First-principles data

When Li$_3$BC$_2$ [P$\bar{3}$m1] is calculated with vdW-DF-cx, the ρ is 1.60 g/cm³, the energy above the lowest-energy combination of other phases is 89 meV/atom and the density of states at the Fermi energy is 0.10 per eV per atom.

When ordered Zr$_{0.5}$Ti$_{0.5}$NbO$_3$N [P$\bar{1}$] is calculated with DFT (r2SCAN), the ρ is 5.72 g/cm³, the energy above the lowest-energy combination of other phases is 22 meV/atom and the cohesive energy is 6.89 eV atom⁻¹.

We ran DFT (r2SCAN) on AlMnB$_4$ [P6/mmm] and found that its ρ is 4.14 g/cm³, its energy above the lowest-energy combination of other phases is 18 meV/atom, its cohesive energy is 5.44 eV atom⁻¹ and its density of states at the Fermi energy is 0.19 per eV per atom.

When Bi3SnO7 [C2221] is calculated with DFT (r2SCAN), the ρ is 8.85 g/cm³, the energy above the lowest-energy combination of other phases is 67 meV/atom and the cohesive energy is 4.07 eV atom⁻¹.

When 1T-niobium(IV) sulfide is calculated with r²SCAN+rVV10, the ρ is 4.47 g/cm³, the energy above the lowest-energy combination of other phases is 43 meV/atom, the cohesive energy is 5.47 eV atom⁻¹ and the density of states at the Fermi energy is 0.64 per eV per atom. Experimentally, NbS2 (phase not stated) has a cohesive energy of 5.68 eV per atom. Experimentally, NbS2 (rhombohedral, R3m) has a density of 4.4 g/cm³ (298 K).

When tantalum diboride [R$\bar{3}$m] is calculated with DFT (PBEsol), the ρ is 12.08 g/cm³ and the density of states at the Fermi energy is 0.22 per eV per atom. Experiment gives TaB2 (hexagonal, P6/mmm) a density of 12620 kg/m³.

When Ba2SmMoO6 [C2/m] is calculated with r²SCAN+U, the ρ is 6.66 g/cm³ and the energy above the lowest-energy combination of other phases is -10 meV/atom.

We ran DFT (r2SCAN) on ordered Hf$_{0.5}$Zr$_{0.5}$Se [P$\bar{6}$m2] and found that its ρ is 9.00 g/cm³, its energy above the lowest-energy combination of other phases is -1 meV/atom, its cohesive energy is 5.72 eV atom⁻¹ and its density of states at the Fermi energy is 0.07 per eV per atom.

When Al$_2$Ru$_2$LaB [P4/mmm] is calculated with DFT (r2SCAN), the ρ is 6.69 g/cm³, the energy above the lowest-energy combination of other phases is -28 meV/atom, the cohesive energy is 5.66 eV atom⁻¹ and the density of states at the Fermi energy is 0.32 per eV per atom.

When NiNb2O6 [Pbcn] is calculated with r²SCAN+U, the ρ is 5.63 g/cm³ and the energy above the lowest-energy combination of other phases is 37 meV/atom.

We ran DFT (r2SCAN) on zinc metaborate [I$\bar{4}$] and found that its ρ is 4.32 g/cm³, its energy above the lowest-energy combination of other phases is 38 meV/atom and its cohesive energy is 5.92 eV atom⁻¹. As measured, ZnB2O4 (phase not stated) has a density of 4.2 g/cm³ (single crystal).

We ran revTPSS on Ru$_3$Zr$_2$SiTe [R3m] and found that its ρ is 8.89 g/cm³.

When orthorhombic calcium hafnium oxide is calculated with DFT (r2SCAN), the ρ is 6.98 g/cm³, the energy above the lowest-energy combination of other phases is -38 meV/atom and the cohesive energy is 7.05 eV atom⁻¹.

When Bi3PdGe2Sb3O18 [P312] is calculated with r²SCAN+rVV10, the ρ is 7.38 g/cm³, the energy above the lowest-energy combination of other phases is 15 meV/atom and the cohesive energy is 4.48 eV atom⁻¹.

We ran DFT (r2SCAN) on SrCd2Sb2 [Pnma] and found that its ρ is 6.02 g/cm³, its energy above the lowest-energy combination of other phases is 87 meV/atom and its cohesive energy is 2.37 eV atom⁻¹.

We ran DFT (PBEsol) on ZnCa [Pm$\bar{3}$m] and found that its ρ is 3.71 g/cm³, its energy above the lowest-energy combination of other phases is 12 meV/atom and its density of states at the Fermi energy is 0.64 per eV per atom. In experiments on ZnCa (CrB type, Cmcm), the density is 3.23 g/cm³ (X-ray density, X-ray diffraction).